Calculated properties

* IrMo on amorphous SiO2: r2SCAN meta-GGA (remark: a learned potential made the glass) effective workfunction Φ_eff 4.36 eV, workfunction of the detached gate metal 4.37 eV, ideal work of separation with unrelaxed surfaces 1.45 J m⁻²
* CoMo gate on a-ZrO2: r2SCAN meta-GGA (remark: a learned potential made the glass; this method failed a lab check: effective work function on HfO₂) effective workfunction Φ_eff 4.12 eV
* AlPd gate on a-Al2O3: r2SCAN meta-GGA (remark: a learned potential made the glass; this method failed a lab check: effective work function on HfO₂) effective workfunction Φ_eff 4.13 eV
* Mg on amorphous SiO2: r2SCAN meta-GGA (remark: a learned potential made the glass) effective workfunction Φ_eff 3.36 eV, workfunction of the detached gate metal 3.58 eV
* Re3Lu gate on a-HfO2: r2SCAN meta-GGA (remark: a learned potential made the glass; this method failed a lab check: effective work function on HfO₂) effective workfunction Φ_eff 3.49 eV
* Ta3Ti gate on a-HfO2: r2SCAN meta-GGA (remark: a learned potential made the glass; this method failed a lab check: effective work function on HfO₂) effective workfunction Φ_eff 3.70 eV
* HfTi on amorphous HfSiO4: r2SCAN meta-GGA (remark: a learned potential made the glass; this method failed a lab check: effective work function on HfO₂) effective workfunction Φ_eff 4.04 eV
* LaW gate on a-ZrO2: r2SCAN meta-GGA (remark: a learned potential made the glass; this method failed a lab check: effective work function on HfO₂) effective workfunction Φ_eff 3.52 eV
* Pt3La gate on a-SiO2: r2SCAN meta-GGA (remark: a learned potential made the glass) effective workfunction Φ_eff 3.57 eV, workfunction of the detached gate metal 2.75 eV, ideal work of separation with unrelaxed surfaces 1.15 J m⁻²
* Ni3Sc gate on a-HfO2: r2SCAN meta-GGA (remark: a learned potential made the glass; this method failed a lab check: effective work function on HfO₂) effective workfunction Φ_eff 3.87 eV
* Ni3Au on amorphous HfO2: r2SCAN meta-GGA (remark: a learned potential made the glass; this method failed a lab check: effective work function on HfO₂) effective workfunction Φ_eff 4.41 eV
* Au3Ir gate on a-Al2O3: r2SCAN meta-GGA (remark: a learned potential made the glass; this method failed a lab check: effective work function on HfO₂) effective workfunction Φ_eff 5.08 eV